Simulation summary

According to r2SCAN-D4//ωB97X-D3(BJ), gaseous CoOI (name: iodooxocobalt) (remark: not checked against measurements; probably a little low, as the bonds to iodine come out too short) has an EA_v of 2.61 eV and a vertical photodetachment energy of the anion of 2.72 eV.